interstitial H near the interface of SiO2 on Si0.75Ge0.25(110) strained to Si, on the a-SiO2 side, 1.3 Å from interface 1, bonds: 1 O at charge +1, 1 Si at charge -1 by r2SCAN meta-GGA (remark: one site in one model; its rebonding leaves an atom further out short of a bond; the same calculation in HSE06 missed its lab check) → thermodynamic charge-state transition energy (+1/-1) from the valence band top of Si0.75Ge0.25 0.14 eV